DFT results

Calculations on an O atom (bonded to 2 Si at 1.65 to 1.66 Å with an angle of 142°; 1.7 Å from the defect's centre; 0.1 Å into the amorphous SiO2 from the Si/SiO2 interface at the channel's upper face) at a Si dangling bond (backed by two Si and one O) (charge 0; spin moment 1 μB; 0.4 Å into the Si from the Si/SiO2 interface at the channel's upper face) in a stack of HfO2/nitrided SiO2 on Si(001) with PBEsol ΔSCF on HSE06 geometries (remark: atoms' shifts narrowly missed their lab check; one small model of the interface; the mean of any spin-split line) yield an O 1s core-level shift (CLS) referenced to the same atom in the defect-free cell of -0.08 eV.

With PBEsol, we obtain for calcium-doped tetragonal Hf0.5Zr0.5O2 (space group P42/nmc) with Ca on 6.25% of its cation sites and compensating vacancies on 3.12% of its O sites (εxx = εyy = 0% referred to the polar phase's (111) plane, this phase's own lowest-energy orientation, one SQS realization, Hf15Zr15Ca2O62) (remark: not checked against measurements; the tetragonal cell is distorted, and is tetragonal only on average) a short lattice constant of the pseudocubic cell of 5.086 Å, a second-longest pseudocubic lattice parameter of 5.097 Å and a longest pseudocubic axis of 5.171 Å.

With rev-vdW-DF2//r2SCAN+rVV10, we obtain for the reaction O-H* + HfCp(NMe2)3 → O-Hf(C5H5)(NMe2)2* + HNMe2 (HfCp(NMe2)3 = (cyclopentadienyl)tris(dimethylamido)hafnium) at a full inhibitor layer of methanesulfonic acid (bound by MeSO3H + OH* → CH3SO3* + H2O; 3.4 per nm²), less one molecule per cell, on amorphous SiO2 with 4.1 OH/nm² (supercell area of 1.45 nm²) (remark: not checked against measurements; an unconfirmed saddle; one patch of a glass that a learned potential made; the slab has a lower form) a transition-state level, with the zero of energy at the separated reactants of -0.14 eV, an activation energy from the adsorbed state of 0.55 eV and a shift of the transition-state energy by the inhibitor, inhibited less uninhibited surface, each at its best site of 1.32 eV.

Calculations on tricarbonyl(trimethylenemethane)ruthenium adsorbed on a full inhibitor layer of (dimethylamino)trimethylsilane (bound by SiMe3(NMe2) + H* → SiC3H9* + C2H7N; 3.4 per nm²), less one molecule per cell, on amorphous InGaZnO4 with 6.9 OH/nm² (1.16 nm² supercell, gas pressure 10 Pa) with transition-state theory on rev-vdW-DF2//r2SCAN+rVV10 (remark: not checked against measurements; one patch of a glass that a learned potential made; the slab has a lower form; with estimated vibrations) yield a log10(θ) at adsorption-desorption equilibrium for the intact molecule, 250 °C, reactions ignored of -9.9.